Relaxed structures from a DFT study of the recoil ejection of Si from the surface of a rearranged form of amorphous Si3N4 with NH2 and NH, then modified (added HF: 3.4 per nm²)

They can include metastable forms, forms that only their symmetry keeps from distorting, and reference structures, such as a clean host or a free molecule. Many lattices were held, and may come from another functional. Learned potentials proposed many of the starting structures, and made any amorphous part.

A slab (4 F, 32 H, 46 N and 31 Si atoms), relaxed in r2SCAN with the first 39 atoms held:
113
Lattice="10.7284 0 0 0.5929 10.8538 0 0 0 24.1" pbc="T T F"
H 2.188 4.547 2
H 5.754 2.33 2.18
H 10.494 4.261 2.169
H 3.997 7.335 2.398
H 6.981 8.052 2.417
H 3.483 2.948 2.589
H 6.258 10.457 2.727
H 5.228 4.859 2.786
Si 1.007 4.577 2.898
H 1.956 8.568 3.009
H 10.335 1.802 3.179
N 3.734 6.919 3.282
Si 5.192 1.868 3.478
N 3.711 2.662 3.536
N 8.811 6.255 3.483
H 2.967 10.382 3.474
N 5.474 0.144 3.553
H 8.732 0.884 3.606
H 11.187 8.916 3.608
N 0.959 6.191 3.706
Si 7.428 7.49 3.714
N 8.138 0.096 3.828
Si 4.791 5.75 3.882
Si 2.231 7.385 3.867
N 10.335 8.554 4.019
N 1.193 3.546 4.276
Si 10.277 6.88 4.401
N 3.258 10.443 4.433
Si 10.619 2.415 4.501
N 6.178 6.616 4.522
Si 6.697 0.455 4.707
N 6.376 2.136 4.84
Si 2.889 3.427 4.774
Si 9.291 9.658 4.783
Si 8.696 4.95 4.914
N 7.897 8.588 4.904
N 9.094 3.269 4.985
N 3.942 4.813 5.137
N 2.371 7.853 5.543
Si 2.058 0.783 5.517
N 0.393 1.178 5.469
Si 7.571 2.955 5.802
N 9.861 5.933 5.773
Si 3.308 9.302 5.754
N 2.966 2.182 5.971
N 7.298 4.692 5.953
Si 6.491 6.21 6.225
Si 6.714 8.959 6.163
N 4.943 8.92 6.273
N 7.204 10.625 6.308
N 9.866 10.222 6.466
N 2.365 10.418 6.742
Si 0.099 0.115 6.829
Si 4.04 5.031 6.846
H 0.507 3.603 6.949
N 8.189 1.983 7.135
N 7.185 7.583 7.146
N 5.071 6.307 7.227
Si 1.999 7.006 7.2
Si 7.969 0.248 7.27
H 5.254 0.545 7.321
Si 10.106 5.582 7.408
Si 3.684 2.247 7.541
N 4.717 3.601 7.489
N 2.458 5.292 7.468
N 10.505 3.891 7.6
Si 4.712 7.979 7.747
N 0.41 6.905 7.893
N 4.533 0.864 7.979
Si 9.587 2.503 8.126
N 10.721 1.154 8.233
N 3.032 7.97 8.184
H 5.277 3.727 8.326
N 8.77 5.734 8.443
N 2.445 2.599 8.708
Si 7.829 7.129 8.701
N 7.585 0.037 8.931
Si 2.289 4.312 8.972
H 8.51 4.891 8.964
N 5.333 9.079 8.962
H 6.985 0.808 9.221
Si 10.575 7.83 9.23
Si 4.744 10.676 9.249
Si 1.432 1.282 9.292
N 8.931 8.308 9.301
N 0.83 9.197 9.278
Si 2.523 9.053 9.467
N 3.036 10.711 9.491
N 8.892 3.006 9.622
H 5.976 5.993 9.726
F 3.592 4.792 9.836
H 5.638 8.611 9.814
H 10.883 4.872 9.859
N 6.645 6.738 9.882
H 11.174 9.874 9.941
H 8.167 2.406 10
N 1.086 4.607 10.148
Si 8.518 9.749 10.134
H 9.536 3.226 10.375
F 4.856 0.364 10.589
F 10.768 7.015 10.62
N 0.836 1.597 10.889
H 1.371 5.269 10.862
H 6.89 6.818 10.86
N 3.089 8.322 10.905
H 3.199 7.317 10.959
H 9.621 0.37 11.063
H 0.743 2.597 11.077
F 7.279 9.336 11.066
N 9.636 10.402 11.226
H 1.469 1.218 11.589
H 2.937 8.735 11.815
H 9.766 10.025 12.155
